* amorphous 2:1:1 indium-gallium-zinc oxide, O atom (neighbours Zn at 1.99 Å (which has 4 O), In at 2.07 Å (5 O), In at 2.24 Å (6 O); 2.63 Å from the defect) at interstitial H (charge -1; as H on metal; nearest metals In at 1.7 Å, In at 2.1 Å, Zn at 2.5 Å, In at 3.2 Å and In at 3.4 Å): LAK on r2SCAN geometries (remark: such values missed their lab check; a learned potential made the glass; usually not the lowest form at this charge; includes a lasting rearrangement of the glass) quadrupole coupling C_Q of ¹⁷O -2.51 MHz, field-gradient asymmetry η 0.86
* monoclinic hafnium dioxide (P2_1/c, No. 14), tellurium dopant on an oxygen site, on the O site with 3 Hf neighbours at a mean 2.08 Å, net spin 1 μB at charge +3 and 0 μB at charge +2, in a metastable form at charge +3: HISS (remark: it has rearranged away from the named sites; one charge is never the lowest (negative U); the host also self-traps holes; such values missed their lab check) vertical emission energy if radiative (hole capture at charge +2) 1.32 eV, vertical photoionization energy (hole release from charge +3) 3.46 eV
* zincblende boron monophosphide, germanium dopant on a boron site: r2SCAN with HSE06 band edges + a hydrogenic model with r2SCAN's band mass (remark: this method missed its lab check) transition level above valence band (+1/0) 1.91 eV, transition level below conduction band (+1/0) 0.06 eV
* unsupported 3-cation-layer (001) slab cleaved from ferroelectric o-Hf0.5Zr0.5O2 (Pca21), polar axis c, Hf and Zr in alternate planes, with 1 × (OH⁻ added on the positive face and H⁺ added on the negative face) per 26 Å² cell: r2SCAN+rVV10 (remark: not checked against measurements) mean bond length of O bound to 2 cations (at the polarization's positive face) 2.00 Å, mean Bader charge of O bound to 2 cations (at the polarization's positive face) -1.29 e, mean bond length of O bound to 4 cations (at the polarization's positive face) 2.23 Å, mean Bader charge of O bound to 4 cations (at the polarization's positive face) -1.35 e, mean bond length of OH bound to 2 cations (at the polarization's positive face) 2.23 Å, mean Bader charge of OH bound to 2 cations (at the polarization's positive face) -0.71 e
* additional ruthenium atom in the amorphous LaAlO3 matrix, charge -1, Fermi level at mid-gap, mean over cells' lowest sites: HSE06 on r2SCAN geometries (remark: not checked against measurements; a learned potential made the glass) solution energy (against a free Ru atom) -0.66 eV
* Zr–N bond breaking by HF2⁻(aq) in the ZrF3-NHZr(OH)3 cluster model of an oxidized Zr nitride surface, 3 further explicit waters, etchant at 1 mol/L, an alternative to the lowest path found, a path on which the metal first binds the new group: ωB97M-V/C-PCM//B3LYP-D4 (remark: this method missed its lab check; the metal has fewer neighbors than in many solids, so may react far more easily than its film; the metal may hold too few waters; ωB97M-V's barriers on metals are below measured ones; forms with a further bridge, which can be much lower, were left out) Gibbs energy barrier at 25 °C (largest rise from the reactants or any minimum reached first) 103.5 kJ/mol
* amorphous In-Ga mixed oxide with a molar In-to-Ga ratio of 1:1, O atom (bonded to 3 In and 1 Ga; 3.20 Å from the defect) at an O vacancy (charge 0; the missing O was bonded to 1 In and 2 Ga; nearest metals Ga at 1.5 Å, Ga at 1.6 Å, In at 2.3 Å, In at 3.5 Å and Ga at 3.6 Å): DFT (r2SCAN) (remark: such values missed their lab check; a learned potential made the glass; includes a lasting rearrangement of the glass; the sign means little, as η is near 1) quadrupole coupling C_Q of ¹⁷O 2.27 MHz, field-gradient asymmetry η 0.99
* methylated amorphous SiO2 (a model of SiOCH), with 2.8 Si-CH3 and 1.4 OH per nm², inhibitor layer of butylamine (bound by BuNH2 + OH* → C4H10N* + H2O), 1.45 nm² cell: HSE06-D3(BJ)//r2SCAN+rVV10 (remark: r2SCAN+rVV10 missed its lab check on layers' densities and losses; another form might fill its gaps; one patch of a glass that a learned potential made; the slab may have a lower form; this layer may not form) saturation coverage (until sites run out or further molecules gain over 0.6 eV less than the first) 0.7 molecules per nm²
* tantalum monocarbide (Fm-3m, No. 225), aluminum atoms randomly occupying tantalum lattice sites, 2.9 per 100 lattice sites, or 6% of the Ta sites, atoms at rest, averaged over directions: PBEsol + Kubo-Greenwood (remark: not checked against measurements; over 15% unsure, as the sampled cells differ) residual resistivity 12.2 μΩ cm, residual resistivity per defect concentration 4.2 μΩ cm per % of sites
* HCHO(ads) → HCO(ads) + H(ads) on Si-terminated RhSi(011) (MnP type, axes b < a < c): optB88-vdW//rev-vdW-DF2 (remark: the same calculation in rev-vdW-DF2 missed its lab check) activation barrier from the adsorbed reactant 0.98 eV, energy of the transition state relative to the gas-phase reactant -0.63 eV
* amorphous 2:1:2 indium-gallium-zinc oxide, O atom (neighbours Ga at 1.94 Å (which has 3 O), In at 2.21 Å (6 O), In at 2.29 Å (6 O), In at 2.30 Å (6 O); 2.97 Å from the defect) at an O vacancy holding one H (charge +1; as H on metal; the missing O was bonded to 1 In and 2 Ga; nearest metals Ga at 2.1 Å, Ga at 2.4 Å, In at 2.7 Å, Zn at 3.2 Å and Zn at 3.2 Å): LAK on r2SCAN geometries (remark: such values missed their lab check; a learned potential made the glass; the sign means little, as η is near 1) quadrupole coupling C_Q of ¹⁷O 2.27 MHz, field-gradient asymmetry η 0.91
* Ga2O3 in the amorphous phase, Ga atom (bonded to 5 O at 1.88 to 2.04 Å), defect-free, quenched sample 1: r2SCAN with semicore states (remark: such values missed their lab check; a learned potential made the glass; the sign means little, as η is near 1) quadrupole coupling C_Q of ⁷¹Ga -5.3 MHz